Simulation summary

At the r2SCAN+rVV10 level, ordered Hf0.5Ti0.5S2 (space group #10) shows an electrons per atom (filled shells, Hf 5d) of 2.7, an electrons per atom (filled shells, Ti 3d) of 2.6, an electrons per atom (filled shells, S 3p) of 4.6 and a band centre from the valence band top (filled shells, S 3p) of -2.71 eV.

At the DFT-r2SCAN level, Hf2Ni2Sn (space group #65) shows an electrons per atom (filled shells, Sn 5p) of 3.0 and a band centre from the Fermi level (filled shells, Sn 5p) of -3.27 eV.

At the DFT-r2SCAN level, Au4InBiSb2 (space group #139) shows an electrons per atom (filled shells, Sb 5p) of 3.4 and a band centre from the Fermi level (filled shells, Sb 5p) of -3.33 eV.

According to r2SCAN+U, NiNb2O6 (space group #150) has an electrons per atom (filled shells, Ni 3d) of 8.2, a band centre from the valence band top (filled shells, Ni 3d) of -2.42 eV, an electrons per atom (filled shells, Nb 4d) of 2.5, a band centre from the valence band top (filled shells, Nb 4d) of -4.04 eV, an electrons per atom (filled shells, O 2p) of 4.9 and a band centre from the valence band top (filled shells, O 2p) of -2.82 eV.